Simulation summary

amorphous In-Ga oxide (In:Ga = 1:5), O atom (bonded to 1 In and 2 Ga; 2.64 Å from the defect) at interstitial H (charge -1; as H on metal; nearest metals In at 1.7 Å, Ga at 2.3 Å, Ga at 2.7 Å, Ga at 2.9 Å and Ga at 3.0 Å) / LAK on r2SCAN geometries (remark: such values missed their lab check; a learned potential made the glass; usually not the lowest form at this charge; includes a lasting rearrangement of the glass) / quadrupole coupling C_Q of ¹⁷O 5.74 MHz
In-Ga-Zn oxide (amorphous, 2:3:1 metal atomic ratio), O atom (bonded to 2 In and 1 Ga at 1.84 to 2.20 Å), quenched structure 5, no defects / HSE06 on r2SCAN geometries (remark: such values missed their lab check; a learned potential made the glass) / quadrupole coupling C_Q of ¹⁷O 5.43 MHz
amorphous In-Zn oxide (In:Zn = 1:3), O atom (bonded to 2 In and 2 Zn; 3.19 Å from the defect) at an O vacancy (charge +2; the missing O was bonded to 4 Zn; nearest metals Zn at 1.8 Å, Zn at 1.9 Å, Zn at 2.0 Å, Zn at 2.1 Å and Zn at 3.0 Å) / LAK on r2SCAN geometries (remark: such values missed their lab check; a learned potential made the glass) / quadrupole coupling C_Q of ¹⁷O 1.94 MHz
In-Ga-Zn oxide (amorphous, 1:4:1 metal atomic ratio), O atom (neighbours Ga at 1.88 Å (which has 4 O), Zn at 1.95 Å (3 O), In at 2.16 Å (5 O); 2.08 Å from the defect) at an O vacancy holding one H (charge -1; as H on metal; the missing O was bonded to 1 In, 1 Ga and 1 Zn; nearest metals Ga at 1.7 Å, In at 2.0 Å, Zn at 2.2 Å, Ga at 3.2 Å and Ga at 3.7 Å) / DFT-r2SCAN (remark: such values missed their lab check; a learned potential made the glass; metals trap two of the electrons, and in HSE06 such forms are almost never as stable as charge +1) / quadrupole coupling C_Q of ¹⁷O 4.70 MHz / field-gradient asymmetry η 0.29
In-Ga-Zn oxide (amorphous, 1:2:1 metal atomic ratio), O atom (bonded to 4 In; 3.28 Å from the defect) at an O vacancy with one H 2.3 Å away (charge -1; as H on metal; the missing O was bonded to 1 In, 2 Ga and 1 Zn; the metals nearest to the vacant site are Ga at 1.6 Å, In at 1.7 Å, Ga at 2.5 Å, Zn at 2.6 Å and In at 3.7 Å) / HSE06 on r2SCAN geometries (remark: such values missed their lab check; a learned potential made the glass; metals trap two of the electrons, and in HSE06 such forms are almost never as stable as charge +1) / quadrupole coupling C_Q of ¹⁷O -1.92 MHz
non-crystalline Ga₂O₃, O atom (bonded to 3 Ga; 3.01 Å from the defect) (the higher in coupling of 2 such) at an O vacancy holding one H (charge -1; as H on metal; the missing O was bonded to 3 Ga; nearest metals Ga at 1.7 Å, Ga at 1.7 Å, Ga at 2.0 Å, Ga at 3.3 Å and Ga at 3.3 Å) / DFT-r2SCAN (remark: such values missed their lab check; a learned potential made the glass; metals trap two of the electrons) / quadrupole coupling C_Q of ¹⁷O 6.27 MHz / field-gradient asymmetry η 0.24
amorphous oxide of In and Ga in the atomic ratio 1:2, O atom (bonded to 1 In and 2 Ga; 3.93 Å from the defect) at an O vacancy holding one H (charge -1; as H on metal; the missing O was bonded to 3 Ga; nearest metals Ga at 1.6 Å, Ga at 2.1 Å, Ga at 2.9 Å, In at 3.1 Å and In at 3.4 Å) / DFT-r2SCAN (remark: such values missed their lab check; a learned potential made the glass; metals trap two of the electrons, and in HSE06 such forms are almost never as stable as charge +1; includes a lasting rearrangement of the glass) / quadrupole coupling C_Q of ¹⁷O 4.89 MHz / field-gradient asymmetry η 0.19
amorphous Ga-Zn oxide (Ga:Zn = 1:1), O atom (bonded to 2 Ga and 1 Zn at 1.83 to 2.02 Å), defect-free, quenched sample 7 / DFT-r2SCAN (remark: such values missed their lab check; a learned potential made the glass) / quadrupole coupling C_Q of ¹⁷O 2.64 MHz / field-gradient asymmetry η 0.15
In-Ga-Zn oxide (amorphous, 1:3:6 metal atomic ratio), O atom (bonded to 2 Ga and 2 Zn; 3.38 Å from the defect) at an O vacancy (charge +2; the missing O was bonded to 2 Ga and 1 Zn; nearest metals Ga at 1.6 Å, Ga at 2.0 Å, Zn at 2.4 Å, Ga at 3.3 Å and Zn at 3.3 Å) / DFT-r2SCAN (remark: such values missed their lab check; a learned potential made the glass; includes a lasting rearrangement of the glass) / quadrupole coupling C_Q of ¹⁷O 1.63 MHz / field-gradient asymmetry η 0.87
low-density amorphous InGaZnO₄ (5.24 g/cm³), O atom (bonded to 1 In, 1 Ga and 1 Zn; 3.35 Å from the defect) at an O vacancy with one H 2.5 Å away (charge -1; as H on metal; the missing O was bonded to 2 In and 2 Zn; the metals nearest to the vacant site are In at 1.7 Å, Zn at 1.8 Å, In at 2.1 Å, Zn at 2.3 Å and Ga at 3.4 Å) / HSE06 on r2SCAN geometries (remark: such values missed their lab check; a learned potential made the glass; it may ionize in a larger cell; metals trap two of the electrons, and in HSE06 such forms are almost never as stable as charge +1; the sign means little, as η is near 1) / quadrupole coupling C_Q of ¹⁷O 3.34 MHz
amorphous In-Zn oxide (In:Zn = 1:2), O atom (bonded to 1 In and 3 Zn; 3.94 Å from the defect) at interstitial H (charge -1; as H on metal; nearest metals Zn at 1.7 Å, Zn at 2.0 Å, In at 2.0 Å, In at 2.8 Å and Zn at 3.3 Å) / HSE06 on r2SCAN geometries (remark: such values missed their lab check; a learned potential made the glass; it may ionize in a larger cell; usually not the lowest form at this charge) / quadrupole coupling C_Q of ¹⁷O 1.97 MHz
amorphous In-Ga-Zn oxide (In:Ga:Zn = 1:1:2), O atom (bonded to 1 In, 1 Ga and 2 Zn; 3.19 Å from the defect) at an O vacancy holding one H (charge -1; as H on metal; the missing O was bonded to 2 Ga and 1 Zn; nearest metals Ga at 1.5 Å, Ga at 1.7 Å, Zn at 2.1 Å, Zn at 3.2 Å and Zn at 3.4 Å) / DFT-r2SCAN (remark: such values missed their lab check; a learned potential made the glass; metals trap two of the electrons, and in HSE06 such forms are almost never as stable as charge +1) / quadrupole coupling C_Q of ¹⁷O 2.62 MHz / field-gradient asymmetry η 0.67
amorphous oxide of Ga and Zn in the atomic ratio 2:1, O atom (bonded to 2 Ga and 1 Zn; 2.65 Å from the defect) at an O vacancy with one H 2.0 Å away (charge -1; as H on metal; the missing O was bonded to 2 Ga and 2 Zn; the metals nearest to the vacant site are Ga at 1.5 Å, Zn at 1.6 Å, Ga at 2.0 Å, Zn at 2.7 Å and Zn at 2.8 Å) / HSE06 on r2SCAN geometries (remark: such values missed their lab check; a learned potential made the glass; metals trap two of the electrons) / quadrupole coupling C_Q of ¹⁷O 5.39 MHz
amorphous oxide of In and Zn in the atomic ratio 5:1, O atom (bonded to 4 In; 3.65 Å from the defect) at an O vacancy (charge 0; the missing O was bonded to 3 In; nearest metals In at 1.5 Å, In at 1.9 Å, In at 2.7 Å, In at 2.8 Å and Zn at 2.9 Å) / LAK on r2SCAN geometries (remark: such values missed their lab check; a learned potential made the glass) / quadrupole coupling C_Q of ¹⁷O 2.29 MHz
In-Ga-Zn oxide (amorphous, 10:1:1 metal atomic ratio), O atom (bonded to 3 In and 1 Ga; to 4 In without the defect; 3.62 Å from the defect) at interstitial H (charge +1; as a hydroxyl; nearest metals In at 2.8 Å, Zn at 2.8 Å, In at 2.9 Å, Ga at 3.4 Å and In at 3.7 Å) / LAK on r2SCAN geometries (remark: such values missed their lab check; a learned potential made the glass; includes a lasting rearrangement of the glass) / quadrupole coupling C_Q of ¹⁷O -3.49 MHz
amorphous oxide of Ga and Zn in the atomic ratio 5:1, O atom (of a hydroxyl; neighbours Ga at 1.89 Å (which has 4 O), Ga at 1.90 Å (4 O); H at 0.991 Å; 0.99 Å from the defect) at interstitial H (charge +1; as a hydroxyl; nearest metals Ga at 2.4 Å, Ga at 2.5 Å, Ga at 2.7 Å, Ga at 3.1 Å and Ga at 3.4 Å) / HSE06 on r2SCAN geometries (remark: such values missed their lab check; a learned potential made the glass; includes a lasting rearrangement of the glass) / quadrupole coupling C_Q of ¹⁷O 7.21 MHz / field-gradient asymmetry η 0.46
amorphous oxide of In and Ga in the atomic ratio 3:1, O atom (bonded to 4 In; to 2 In and 1 Ga without the defect; 2.61 Å from the defect) at interstitial H (charge -1; as H on metal; nearest metals Ga at 1.6 Å, In at 2.4 Å, In at 3.1 Å, In at 3.3 Å and Ga at 3.6 Å) / DFT-r2SCAN (remark: such values missed their lab check; a learned potential made the glass; usually not the lowest form at this charge; includes a lasting rearrangement of the glass) / quadrupole coupling C_Q of ¹⁷O 2.30 MHz / field-gradient asymmetry η 0.62
amorphous oxide of In and Zn in the atomic ratio 1:5, O atom (bonded to 2 In and 2 Zn; 3.59 Å from the defect) at an O vacancy holding one H (charge +1; as H on metal; the missing O was bonded to 1 In and 3 Zn; nearest metals In at 2.0 Å, Zn at 2.1 Å, Zn at 2.3 Å, Zn at 3.1 Å and Zn at 3.2 Å) / LAK on r2SCAN geometries (remark: such values missed their lab check; a learned potential made the glass) / quadrupole coupling C_Q of ¹⁷O 3.48 MHz
amorphous oxide of In and Zn in the atomic ratio 2:1, O atom (bonded to 3 In; 3.50 Å from the defect) at an O vacancy with one H 4.4 Å away (charge -1; as H on metal; the missing O was bonded to 2 In and 2 Zn; the metals nearest to the vacant site are In at 1.8 Å, In at 2.0 Å, Zn at 2.2 Å, Zn at 3.2 Å and In at 3.5 Å) / DFT-r2SCAN (remark: such values missed their lab check; a learned potential made the glass; the structure isn't a minimum in HSE06; it may ionize in a larger cell; metals trap two of the electrons, and in HSE06 such forms are almost never as stable as charge +1) / quadrupole coupling C_Q of ¹⁷O 4.92 MHz / field-gradient asymmetry η 0.21
amorphous In-Ga-Zn oxide (In:Ga:Zn = 2:1:3), O atom (bonded to 1 In and 2 Ga; 3.04 Å from the defect) at interstitial H (charge -1; as a hydroxyl; nearest metals Zn at 2.3 Å, In at 2.5 Å, Zn at 2.6 Å, In at 2.8 Å and In at 2.8 Å) / DFT-r2SCAN (remark: such values missed their lab check; a learned potential made the glass; it may ionize in a larger cell; metals trap two of the electrons, and in HSE06 such forms are almost never as stable as charge +1) / quadrupole coupling C_Q of ¹⁷O 4.91 MHz / field-gradient asymmetry η 0.07
non-crystalline In₂O₃, O atom (bonded to 4 In; 3.16 Å from the defect) at interstitial H (charge -1; as H on metal; nearest metals In at 1.9 Å, In at 2.7 Å, In at 2.9 Å, In at 3.1 Å and In at 3.2 Å) / LAK on r2SCAN geometries (remark: such values missed their lab check; a learned potential made the glass; usually not the lowest form at this charge) / quadrupole coupling C_Q of ¹⁷O 1.97 MHz
amorphous Ga-Zn oxide (Ga:Zn = 1:2), O atom (bonded to 2 Ga and 2 Zn; 3.92 Å from the defect) at an O vacancy holding one H (charge -1; as H on metal; the missing O was bonded to 4 Zn; nearest metals Zn at 1.7 Å, Zn at 2.0 Å, Zn at 2.3 Å, Zn at 2.7 Å and Zn at 3.3 Å) / LAK on r2SCAN geometries (remark: such values missed their lab check; a learned potential made the glass; it may ionize in a larger cell; metals trap two of the electrons, and in HSE06 such forms are almost never as stable as charge +1; includes a lasting rearrangement of the glass) / quadrupole coupling C_Q of ¹⁷O -2.95 MHz
amorphous oxide of In and Zn in the atomic ratio 1:1, O atom (bonded to 3 In; 3.17 Å from the defect) at an O vacancy (charge 0; the missing O was bonded to 1 In and 2 Zn; nearest metals In at 1.2 Å, Zn at 1.8 Å, Zn at 1.8 Å, In at 3.4 Å and Zn at 3.5 Å) / HSE06 on r2SCAN geometries (remark: such values missed their lab check; a learned potential made the glass) / quadrupole coupling C_Q of ¹⁷O 5.68 MHz
amorphous oxide of Ga and Zn in the atomic ratio 1:5, O atom (bonded to 1 Ga and 2 Zn; 3.67 Å from the defect) at interstitial H (charge -1; as H on metal; nearest metals Zn at 1.7 Å, Ga at 1.8 Å, Zn at 2.2 Å, Zn at 3.0 Å and Zn at 3.1 Å) / DFT-r2SCAN (remark: such values missed their lab check; a learned potential made the glass; usually not the lowest form at this charge) / quadrupole coupling C_Q of ¹⁷O 3.04 MHz / field-gradient asymmetry η 0.42